Computed values

Q: What does r²SCAN+D3(BJ) give for a neutral Se-site vacancy (VSe) (next to 3 Cu and 1 In) in InCu2Se2S (Cc, no. 9) (cell size N_atoms = 36)?
A: The electronic density of states near the Fermi level (within about 0.4 eV) is 0.408 states/eV per atom.